Computed values

HISS run on Cd2Si2As3N (C2, monoclinic) finished: directionally averaged hole effective mass (harmonic mean) = 0.577 mₑ
HISS run on AgBa2 (Amm2, orthorhombic) finished: density of states within about 0.2 eV of the Fermi energy = 0.759 states/eV per atom, average v_F = 4.271 10⁵ m/s
r2SCAN+rVV10 run on 9R copper finished: ab-plane ρ × λ = 6.671 10⁻¹⁶ Ω m², bulk resistivity × MFP, c direction = 7.036 10⁻¹⁶ Ω m², energy relative to the face-centred cubic (fcc) structure = 4.08 meV atom⁻¹
r²SCAN run on Ga5N3As2 (R3m, rhombohedral), under an applied pressure of 7.5 GPa (remark: without LO-TO splitting) finished: highest optical phonon frequency at Γ = 678 cm^-1
PBEsol run on InBiS3 (P2_1/m, monoclinic) (remark: without LO-TO splitting) finished: highest optical phonon frequency at Γ = 297 cm^-1
PBEsol run on MgMnCo2 (P4/mmm), -0.75% biaxial strain in the (001) plane finished: density of states within about 0.2 eV of the Fermi energy = 0.751 states/eV per atom, average v_F = 2.134 10⁵ m/s, electron spin polarization in an energy window around E_F = 63.39 %, largest on-site spin moment = 1.942 Bohr magnetons, E_strain = 0.954 meV atom⁻¹, average in-plane stress (tensile positive) = -1.677 GPa
WC run on NaCl-type magnesium telluride (remark: doubtful: it includes the strain energy of another functional's geometry) finished: formation energy = -0.84 eV atom⁻¹ [observed: MgTe (phase not stated): formation enthalpy -50 kcal/mol (298 K)]
PBEsol run on ThAg2K2S4 (C2/m, monoclinic) (remark: without LO-TO splitting) finished: highest optical phonon frequency at Γ = 283 cm^-1
HISS+SOC run on CsSnH (P21/m) finished: computed bandgap energy = 1.09 eV
PET-OMAD-S (machine-learned potential) run on Na2MgZnAs2 (P-4m2) finished: formation energy = -0.52 eV atom⁻¹
MACE-MPA-0+D3(BJ) (machine-learned potential) run on LiAgIn2S4 (I-4) finished: formation energy = -0.76 eV atom⁻¹
PBEsol run on HgBa2Te2F2 (P-4m2, tetragonal) finished: electron effective mass m* = 0.24 mₑ